Calculations on Rb2ZrClBr5 (I4mm) with HSE06 yield a calculated bandgap energy of 3.92 eV.
Calculations on In3Ge2Bi2 (C2/m) with LDA yield a calculated bandgap energy of 0.00 eV.
With LDA, we obtain for PdCu4Sb (F-43m) (4 GPa) a calculated bandgap energy of 0.00 eV.
Calculations on NaBaAs (P6_3/mmc) with GW (G0W0@HSE06) yield a calculated bandgap energy of 0.41 eV.
With TASK, we obtain for K2CsI2Br (Immm) a calculated bandgap energy of 6.95 eV.
Calculations on Na2CaCl4 (Cmmm) with HSE06 yield a calculated bandgap energy of 6.75 eV.
Calculations on In4AlPBi4 (I-4m2) with TASK yield a calculated bandgap energy of 0.00 eV.
Calculations on B2 TiRu (Pm-3m) (uniaxial [111] strain of -3%) with PBEsol+DMFT yield a calculated bandgap energy of 0.00 eV. In experiments on unstrained TiRu (B2, Pm-3m), the band gap is 0 eV (a metal, no gap).